First-principles data

| formula | case | theory | remark | result |
|---|---|---|---|---|
| monoclinic HfO2(-111), initially bare, with O replaced by 2 Cl at 3.1 per nm² | recoil ejection of Hf from the surface, θ = 0° kick along the outward normal to Hf, anchored by 5 Hf-O and 1 Hf-Cl bonds, 2.63 Å below the highest atom, 1.31 nm² cell, 0 K | r2SCAN meta-GGA | not checked against measurements | energy required to fully detach neutral Hf without re-optimisation of any atomic positions 23.72 eV |
| amorphous SiO2 with 1.4 free OH per nm² | etch step (*O)2SiF2 + Cl2(g) → (*O)SiClF2 + *OCl (Cl2 breaking the Si-O back bond; once the site has reacted with 1 HF), at the Si that starts bonded to F at 1.58, F at 1.58, O at 1.59 and O at 1.61 Å, whose 1.61 Å bond breaks, 1.45 nm² cell | r2SCAN+rVV10 | one patch of a glass that a learned potential made; one site of one small amorphous model; other bonds change too; the surface is metastable, as it has a lower form; so low a frequency is only rough | lower bound on the imaginary frequency of the transition state 158 cm^-1 |